{"compound": "*RuOF4 → *RuF4 + *O on Ru(0001) predosed with zinc to 15.7 atoms nm⁻²", "system": "A = 1.02 nm²", "method": "optB88-vdW//rev-vdW-DF2", "remark": "the same calculation in rev-vdW-DF2 missed its lab check on clean surfaces' barriers; the barrier may be far too high, as the path may not begin at the reactant's lowest pose; it binds differently on the clean surface", "transition-state energy relative to that on the clean surface, both referenced to the gas phase [eV]": 2.02}